crystal & symmetry & method & result \\
\hline
tetragonal Cd1 Cu1 F6 Tl2 & I4/mmm, No. 139 & r2SCAN shifted to the HSE06 gap & refractive index at 589 nm (across c) 1.76; refractive index at 589 nm (along c) 1.72 \\
monoclinic C15H21NO3 & P2_1, No. 4 & r2SCAN+rVV10 shifted to the HSE06 gap & refractive index at 589 nm (along b) 1.69; refractive index at 589 nm (perpendicular to the ab plane) 1.69; refractive index at 589 nm (along a) 1.79 \\